InGaZnO$_{4}$ in a low-density amorphous state at 5.24 g/cm³, Ga atom (bonded to 4 O; 3.98 Å from the defect) at an O vacancy (charge +2; the missing O was bonded to 1 In, 1 Ga and 1 Zn; nearest metals In at 2.5 Å, Zn at 2.7 Å, Ga at 2.8 Å, Zn at 3.0 Å and In at 3.1 Å); r²SCAN (remark: not checked against measurements; a learned potential made the glass; without the cell's charged background, about 0.2 eV higher per unit of positive charge; with the core hole its sign may differ); initial-state Ga 1s binding-energy shift (relative to its element's mean in the defect-free film) 0.17 eV; initial-state Ga 1s binding-energy shift (relative to the same atom without the defect) 0.09 eV